## Tl₃RuBr₂F₆ in C2/m
r2SCAN results
volume per atom: 24.8 A^3/atom

## Rb3ZrSe3 in C2/m
r²SCAN+rVV10 results
volume per atom: 36.6 A^3/atom

## Zr₂Fe₃Ga₄ in Fmmm
r2SCAN results
volume per atom: 15.3 A^3/atom

## YPtF₇ in P2₁/c
r2SCAN results
volume per atom: 14.0 A^3/atom

## FeCu4 in R-3m
r2SCAN results
volume per atom: 11.6 A^3/atom

## C₁₀H₄BrFO₃ in P2₁2₁2₁
r²SCAN+rVV10 results
volume per atom: 11.3 A^3/atom

## La₂PdSi₃ in Imm2
r2SCAN results
volume per atom: 21.9 A^3/atom

## SrCa₇Mn₆Cr₂O₂₃ in P1
r²SCAN+U results
volume per atom: 10.9 A^3/atom

## BaLaSe2 in R-3m
r²SCAN+rVV10 results
volume per atom: 31.4 A^3/atom

## NaCd2MnBr8 in P2/m
r²SCAN+U+rVV10 results
volume per atom: 28.2 A^3/atom

## Hf₂Ru₃Al in P4/mmm
r2SCAN results
volume per atom: 15.7 A^3/atom

## Sn2Se3 in R-3c
r²SCAN+rVV10 results
volume per atom: 27.4 A^3/atom

## HfVCo in Amm2
r2SCAN results
volume per atom: 14.8 A^3/atom

## Cs2CaCu3F12 in R-3m
r2SCAN results
volume per atom: 15.7 A^3/atom

## Tl₂V₃Br₈ in C2/m
r²SCAN+U+rVV10 results
volume per atom: 30.6 A^3/atom

## Sr₄N₂AtBr in R3̄m
r²SCAN+rVV10 results
volume per atom: 25.9 A^3/atom

## K2IrH2F8 in P21/c
r2SCAN results
volume per atom: 14.2 A^3/atom

## Y₃Ag₄Al₄ in Immm
r2SCAN results
volume per atom: 20.7 A^3/atom

## TmNiGe2 in Cmcm
r2SCAN results
volume per atom: 17.1 A^3/atom

## monazite-type neodymium(III) arsenate
r2SCAN results
volume per atom: 13.3 A^3/atom

## LiPb2NpTe4 in P2/m
r²SCAN+rVV10 results
volume per atom: 32.3 A^3/atom

## Cs₂KNpCl₆ in R3̄m
r²SCAN+U results
volume per atom: 37.2 A^3/atom

## Zr₃Ag₅ in P4/mmm
r2SCAN results
volume per atom: 19.5 A^3/atom

## MoFeAs in Pnma
r2SCAN results
volume per atom: 13.6 A^3/atom